First-principles data

According to r2SCAN+U+rVV10 shifted to the HSE06 gap, KMnSbI$_6$ in #149 has a refractive index at 589 nm (across c) of 2.55 and a refractive index at 589 nm (along c) of 2.42.

At the r2SCAN shifted to the HSE06 gap level, TlGaF$_4$ in #15 shows a refractive index at 589 nm (perpendicular to the bc plane) of 1.71, a refractive index at 589 nm (along b) of 1.76 and a refractive index at 589 nm (along c) of 1.76.

At the DFT-HSE06 level, Rb$_5$NaO$_2$Se in #123 shows a calculated band gap of 1.73 eV.

At the DFT-r2SCAN level, Mn$_4$ZnSnC$_2$ in #187 shows an electrons per atom (filled shells, Sn 5p) of 2.9, a band centre from the Fermi level (filled shells, Sn 5p) of -4.66 eV, an electrons per atom (filled shells, C 2p) of 3.4 and a band centre from the Fermi level (filled shells, C 2p) of -5.31 eV.

At the DFT-r2SCAN level, B20-type rhodium germanide shows a bulk modulus of 97 GPa.

At the DFT-HSE06 level, K3Ta2MoO9 in C2/m shows a calculated band gap of 0.94 eV.

According to r2SCAN+U+rVV10 shifted to the HSE06 gap, BaMoCl$_6$ in #148 has a calculated onset above band gap of 0.35 eV, an onset of direct absorption at 10 per μm of 2.56 eV, a direct absorption at 589 nm of 0.30 per μm and an efficiency of an ideal solar cell 0.5 μm thick by direct absorption of 19.8 %.

According to r2SCAN+U, FeSbO2F2 in C2/c has a field gradient Vzz (Fe) of -8.41 ×10²¹ V/m², a field gradient's asymmetry (Fe) of 0.15, a field gradient Vzz (Sb) of -36.6 ×10²¹ V/m², a field gradient's asymmetry (Sb) of 0.31, a quadrupole coupling size (Sb) of 480 MHz and a highest NQR line (Sb) of 141 MHz.

According to r2SCAN+U, Bi$_2$MnTiO$_6$ in #146 has an energy of formation of -2.09 eV/atom.

According to r2SCAN shifted to the HSE06 gap, LiRhF5 in C2/c has a refractive index at 589 nm (at 14° from c) of 1.80, a refractive index at 589 nm (along b) of 1.84 and a refractive index at 589 nm (at 41° from a) of 1.87.

According to r2SCAN+rVV10, Cs$_3$Sn$_2$I$_9$ in #164 has a colour CIELAB (L*) of 42, a colour CIELAB (a*) of 0.00, a colour CIELAB (b*) of -9 and a colour CIELAB (C*) of 9.

At the DFT-r2SCAN level, Nb$_{10}$Ge$_7$ in #162 shows a unscreened plasma energy of free electrons of 2.74 eV, a lowest plasmon of 20.61 eV, a sunlight absorbed by an opaque piece of 42 %, a daylight through a 10 nm film of 24 %, a width of hyperbolic range of 0.00 eV and a mean interband ε2 from 800 to 2500 nm of 46.

According to r2SCAN+rVV10, TlGa2UBr8 in P2/m has a sizes of spin moments (with spin-orbit coupling, U) of 1.20 μB.

According to DFT-r2SCAN, YRu$_2$GaC in #63 has a magnetisation of 0.054 T and a spin polarisation at Fermi level of -5 %.

At the r2SCAN+rVV10 shifted to the HSE06 gap level, CaAgPaS4 in Imma shows a refractive index at long wavelengths of 2.43, an electronic permittivity of 5.91, a refractive index at 589 nm of 2.63, a birefringence at long wavelengths of 0.162, a birefringence at 589 nm of 0.187 and a Abbe number of 7.4.

At the r2SCAN+U level, Ba$_2$TaMoO$_6$ in #225 shows an energy of formation of -3.11 eV/atom.

At the r2SCAN+rVV10 level, KScPuCl6 in P-31c shows an energy of formation of -2.40 eV/atom.

According to DFT-r2SCAN, VFe6Sn in P4/mmm has a plasma frequency of 4.27 eV, a rms Fermi velocity of 3.58 ×10⁵ m/s, a resistivity times mean free path of 12.0 ×10⁻¹⁶ Ω m², a lowest plasma frequency of 3.40 eV, a highest plasma frequency of 4.65 eV and a resistivity times mean free path along best axis of 10.9 ×10⁻¹⁶ Ω m².

According to DFT-r2SCAN, Rh$_2$MoGa in #123 has an electrons per atom (filled shells, Ga 4p) of 2.2 and a band centre from the Fermi level (filled shells, Ga 4p) of -4.67 eV.

At the DFT-r2SCAN level, YNi$_2$Sn$_2$ in #12 shows a permittivity at 633 nm (ε1) of 3.1 and a permittivity at 633 nm (ε2) of 12.

At the DFT-r2SCAN level, Sc$_2$HfZr$_6$ in #12 shows an elastic constant (C44) of 36.8 GPa, an elastic constant (C55) of 38.5 GPa, an elastic constant (C66) of 43.3 GPa, an elastic constant (C15) of -8.3 GPa, an elastic constant (C25) of 5.6 GPa and an elastic constant (C35) of 0.8 GPa.

At the DFT-r2SCAN level, Pd$_5$AuSe$_8$ in #216 shows a permittivity at 633 nm (ε1) of -1.3 and a permittivity at 633 nm (ε2) of 20.

According to r2SCAN+rVV10 shifted to the HSE06 gap, GaSnBr$_3$ in #161 has an onset of direct absorption at 1 per μm of 3.68 eV, a calculated onset above band gap of 0.22 eV, an onset of direct absorption at 10 per μm of 3.80 eV, a direct absorption at 589 nm of 0.00 per μm and an efficiency of an ideal solar cell 0.5 μm thick by direct absorption of 0.6 %.

At the r2SCAN+rVV10 level, C$_4$H$_6$NiS$_6$ in #14 shows an electron mass (at 5° from c) of 2.0 m_e, an electron mass (along b) of 3.7 m_e and an electron mass (at 5° from the normal to the bc plane) of 5.8 m_e.

At the DFT-r2SCAN level, YCuZn$_4$ in #51 shows a states at the Fermi level per eV per atom of its element (Y 4d) of 1.05, a states at the Fermi level per eV per atom of its element (Cu 3d) of 0.065 and a states at the Fermi level per eV per atom of its element (Zn 3d) of 0.009.

According to r2SCAN+rVV10, Ba$_2$PbB$_2$S$_6$ in #12 has an electron mass (along b) of 0.35 m_e, an electron mass (at 10° from [10−1]) of 0.38 m_e and an electron mass (at 12° from [101]) of 1.2 m_e.

According to DFT-r2SCAN, Ga$_4$GeS$_7$ in #7 has an elastic constant (C11) of 97.1 GPa, an elastic constant (C12) of 19.3 GPa, an elastic constant (C13) of 13.3 GPa, an elastic constant (C22) of 65.4 GPa, an elastic constant (C23) of 17.8 GPa and an elastic constant (C33) of 83.7 GPa.

At the DFT-r2SCAN level, NiGaS$_2$ in #24 shows a net moment of 0.25 μB/atom.

At the r2SCAN+rVV10 level, C$_{30}$H$_{16}$CuN$_6$O$_2$ in #2 shows an electrons per atom (filled shells, Cu 3d) of 9.3, a band centre from the valence band top (filled shells, Cu 3d) of -2.81 eV, an electrons per atom (filled shells, C 2p) of 2.6, a band centre from the valence band top (filled shells, C 2p) of -5.64 eV, an electrons per atom (filled shells, O 2p) of 4.7 and a band centre from the valence band top (filled shells, O 2p) of -4.17 eV.

According to r2SCAN+U+rVV10, Rb$_3$HgMn$_2$Br$_9$ in #164 has an energy above hull of 38 meV/atom, a density of 4.54 g/cm³ and a formation energy with spin-orbit coupling of -1.399 eV/atom.

At the DFT-r2SCAN level, Sc$_5$TiC$_4$ in #12 shows a magnetisation of 0.084 T and a spin polarisation at Fermi level of -37 %.

According to r2SCAN+U+rVV10 shifted to the HSE06 gap, K2LiMnCl5 in Cmc21 has a refractive index at long wavelengths of 1.66, an electronic permittivity of 2.76, a refractive index at 589 nm of 1.68, a birefringence at long wavelengths of 0.008, a birefringence at 589 nm of 0.008 and a Abbe number of 46.